Calculated properties

We ran DFT-PBEsol on LuInTa2O8 in P2, No. 3 and found that its B0 is 162 GPa.

We ran SevenNet-l3i5 (machine-learned potential) on YLuSi2O7 in C2 and found that its B0 is 145 GPa.

We ran DFT-PBEsol on Ba2SrPt3Sb3 in R32, No. 155 and found that its B0 is 66 GPa.

When Ni3Al4 in C2/m, No. 12 is calculated with EAM (force field), the B0 is 135 GPa.